DFT results

DFT-HSE06 gives a neutral Cu_Si center (next to 4 Cu and 4 Zr) in Cu2NbSi4Zr [P4mm, No. 99] (simulation box of 32 atoms) a density of states within about 0.4 eV of the Fermi energy of 0.252 states/eV per atom.
PBEsol+SOC predicts that NdRu4Sb12 [Im-3] has a density of states within about 0.4 eV of the Fermi energy of 0.778 states/eV per atom, a highest spin moment of any atom of 3.115 Bohr magnetons and a magnitude of the largest atomic orbital magnetic moment of 1.980 Bohr magnetons.
r2SCAN+rVV10 predicts that a Cd_Mn center (site 1 of 2) in MnNi5 [Fmmm, No. 69] (sublattice concentration 1/8) (remark: doubtful) has a density of states within about 0.4 eV of the Fermi energy of 1.036 states/eV per atom, a spin polarization near the Fermi level of -64.57 %, a total spin magnetic moment of the cell of 17.17 Bohr magnetons and a highest spin moment of any atom of 3.700 Bohr magnetons.
DFT-HSE06 predicts that NbSi [P2_13, No. 198] has a density of states within about 0.4 eV of the Fermi energy of 0.327 states/eV per atom.
DFT (LDA) predicts that a C_Si center in NiSi [Pmmn, No. 59] (sublattice concentration 1/16) has a density of states within about 0.4 eV of the Fermi energy of 0.292 states/eV per atom.
mBEEF predicts that Cu4NbPt [F-43m, No. 216] has a density of states within about 0.4 eV of the Fermi energy of 0.454 states/eV per atom.
DFT-r2SCAN predicts that CRh2RuY [Cmmm, No. 65] has a density of states within about 0.4 eV of the Fermi energy of 0.527 states/eV per atom.
DFT-PBEsol gives a neutral V_Zn center (next to 2 Mo and 8 Zn) in Al3Mo2Zn9 [P-3m1, No. 164] (simulation box of 42 atoms) a density of states within about 0.4 eV of the Fermi energy of 0.227 states/eV per atom.
DFT-HSE06 predicts that GaNi2V [I4/mmm, No. 139] (remark: doubtful: it relaxed to a cell whose proportions differ from the given one's by over 8%) has a density of states within about 0.4 eV of the Fermi energy of 0.492 states/eV per atom.
DFT-PBEsol gives a Zr_W center in MgRh2W [P4/mmm, No. 123] (sublattice concentration 1/8) a density of states within about 0.4 eV of the Fermi energy of 0.577 states/eV per atom.
optB88-vdW predicts that a neutral Yb vacancy in cubic Laves phase YbFe2 [Fd-3m] (24-atom cell) (remark: doubtful) has a density of states within about 0.4 eV of the Fermi energy of 1.307 states/eV per atom.
DFT-PBEsol predicts that Fe13Sn3 [Pm-3m, No. 221] has a density of states within about 0.4 eV of the Fermi energy of 0.888 states/eV per atom, a spin polarization near the Fermi level of -25.23 % and a highest spin moment of any atom of 2.625 Bohr magnetons.
DFT-r2SCAN gives a neutral In_Pd center (site 3 of 5) in InPd14Zr [P4/mmm, No. 123] (simulation box of 32 atoms) a density of states within about 0.4 eV of the Fermi energy of 0.840 states/eV per atom.
DFT-PBEsol gives a Hf_Ta center in ordered Ta0.5Nb0.5W [P4/mmm, No. 123] (sublattice concentration 1/8) a density of states within about 0.4 eV of the Fermi energy of 0.761 states/eV per atom.
DFT-r2SCAN gives an In_Al center in AlFeMnMoV [R3m, No. 160] (sublattice concentration 1/7) a density of states within about 0.4 eV of the Fermi energy of 0.582 states/eV per atom.
DFT-HSE06 predicts that Au6CuInSn8 [P-3m1] (remark: doubtful) has a density of states within about 0.4 eV of the Fermi energy of 0.289 states/eV per atom.
BEEF-vdW predicts that a neutral V_Zr center (20-fold site) in Co2FeZr [C2/m, No. 12] (simulation box of 36 atoms) has a density of states within about 0.4 eV of the Fermi energy of 1.087 states/eV per atom, a spin polarization near the Fermi level of -41.75 %, a total spin magnetic moment of the cell of 37.31 Bohr magnetons and a highest spin moment of any atom of 2.539 Bohr magnetons.
DFT-PBEsol predicts that MoO6Sr2Ti [P4/mmm, No. 123] has a density of states within about 0.4 eV of the Fermi energy of 0.273 states/eV per atom.
HISS predicts that a Cd_In center in ordered ZrIn0.5Al0.5 [I-4m2, No. 119] (dopant: Cd, 20%) has a density of states within about 0.4 eV of the Fermi energy of 0.435 states/eV per atom.
HSE06+D3(BJ) gives an As_Se center (site 9 of 10) in Se10Sn2TaTi2 [P3m1, No. 156] (sublattice concentration 1/30) a density of states within about 0.4 eV of the Fermi energy of 0.221 states/eV per atom.
DFT-r2SCAN predicts that C5Ta3TiV [I4mm, No. 107] has a density of states within about 0.4 eV of the Fermi energy of 0.382 states/eV per atom.
SOGGA predicts that Al substituting for Si in Zr2Ti2GeSi [P4mm] (1 in 4) has a density of states within about 0.4 eV of the Fermi energy of 0.872 states/eV per atom.
r2SCAN+rVV10 predicts that ordered Ta0.6Nb0.4C [Immm, No. 71] has a density of states within about 0.4 eV of the Fermi energy of 0.330 states/eV per atom.
mBEEF gives Al4InN8Ti3 [P3m1, No. 156] a density of states within about 0.4 eV of the Fermi energy of 0.253 states/eV per atom, a spin polarization near the Fermi level of 61.91 % and a highest spin moment of any atom of 0.690 Bohr magnetons.